Simulation summary

Calculations on Ge₄₂Se₃₀S₂₈ glass (at.%) with r²SCAN+rVV10 (remark: a learned potential made the glass) yield a harmonic specific heat at 100 K of 0.243 J g⁻¹ K⁻¹, a harmonic specific heat at 150 K of 0.303 J g⁻¹ K⁻¹, a harmonic specific heat at 200 K of 0.336 J g⁻¹ K⁻¹, a harmonic specific heat at 250 K of 0.354 J g⁻¹ K⁻¹, a harmonic specific heat at 300 K of 0.365 J g⁻¹ K⁻¹ and a harmonic specific heat at 400 K of 0.377 J g⁻¹ K⁻¹.

With r²SCAN+rVV10, we obtain for amorphous C95Si5 at 3.450 g/cm³ (remark: a learned potential made the glass; the glass is under strong stress) a Cahill-Watson-Pohl minimum thermal conductivity at T = 300 K of 1.8 W/mK, a high-temperature limit of the Cahill-Pohl minimum thermal conductivity of 6.1 W/mK, a longitudinal acoustic velocity of 16.1 km/s and a transverse sound speed cT of 10.3 km/s.

With r²SCAN+rVV10, we obtain for amorphous In42Si30Mg14Zn14 oxide (remark: a learned potential made the glass; this method failed its lab check; its conductivities tend to be low) a kAF (T = 600 K) of 0.777 W/mK.

With HSE06, we obtain for Al-site Zr (Zr_{Al}) in O₆₀Al₄₀ glass (⟨…⟩ over sites) (remark: this method failed its lab check; a learned potential made the glass) a U_eff = E(q+1) + E(q−1) − 2E(q) at q = 0 of 0.52 eV.

With r²SCAN+rVV10, we obtain for ZnO–In₂O₃–SnO₂ glass (63.7 mol% ZnO, 25 mol% In₂O₃, 11.2 mol% SnO₂) (remark: a learned potential made the glass) a mass density ρm of 6.331 g/cm^3, a Young's modulus (Y) of 100.582 GPa, a cation coordination number (mean) of 4.937, an average bond distance of 2.079 Å and an energy of formation from the elements of -1.676 eV/atom.

With r²SCAN+rVV10, we obtain for (HfO₂)₀.₆₉₁(SiO₂)₀.₂₇₈(Al₂O₃)₀.₀₃₁ glass (remark: a learned potential made the glass) a Cahill-Watson-Pohl minimum thermal conductivity at T = 300 K of 0.93 W/mK, a high-temperature limit of the Cahill-Pohl minimum thermal conductivity of 1.0 W/mK, a longitudinal acoustic velocity of 4.89 km/s and a transverse sound speed cT of 2.54 km/s.

With r²SCAN+rVV10, we obtain for amorphous Si88Ti12 oxide (remark: a learned potential made the glass; the cells have voids) a Cahill-Watson-Pohl minimum thermal conductivity at T = 300 K of 1.0 W/mK, a high-temperature limit of the Cahill-Pohl minimum thermal conductivity of 1.2 W/mK, a longitudinal acoustic velocity of 5.81 km/s and a transverse sound speed cT of 3.42 km/s.

With r2SCAN, we obtain for (HfO₂)₀.₇₇₅(Y₂O₃)₀.₀₉₆(SiO₂)₀.₁₀₁(Al₂O₃)₀.₀₂₈ glass (remark: a learned potential made the glass) a static relative permittivity of 17.260.